Simulation summary

Formula  System  Theory  Remark  Isotropic ¹⁹⁹Hg hyperfine coupling a [MHz]  Anisotropic ¹⁹⁹Hg hyperfine constant b (A∥ = a + 2b) [MHz]
magnesia (MgO)  magnesium-site mercury, charge +1, spin 1/2, about D4h symmetry, nucleus: Hg with 6 O at 2.17 to 2.29 Å, part of the defect and with the most spin  HSE06  the isotropic part lacks core polarization  -1880  -138
β-silicon nitride  silicon-site mercury, charge -3, spin 1/2, about Cs symmetry, nucleus: Hg with 3 N at 2.21 to 2.42 Å, part of the defect and with the most spin  HSE06  this charge is never the stable one; the isotropic part lacks core polarization  20152  131